{"compound": "rhombohedral Y3Pt2P2", "space_group": "R-3m, rhombohedral", "method": "r2SCAN+rVV10", "volumetric mass density [g/cm³]": 7.57, "energy relative to competing phases [meV/atom]": 305, "cohesive energy [eV atom⁻¹]": 5.91, "N(E_F) [per eV per atom]": 0.26}
{"compound": "Ac2Au2ZnSn", "space_group": "Pmma", "method": "r2SCAN", "volume per atom [A^3/atom]": 27.4}
{"compound": "hexagonal MnCr2S4", "space_group": "P63mc, hexagonal", "method": "HSE06", "calculated bandgap [eV]": 1.99}
{"compound": "monoclinic Cu4NbS4Cl", "space_group": "P21, monoclinic", "method": "r2SCAN+rVV10", "volumetric mass density [g/cm³]": 4.47, "energy relative to competing phases [meV/atom]": 29, "cohesive energy [eV atom⁻¹]": 4.35}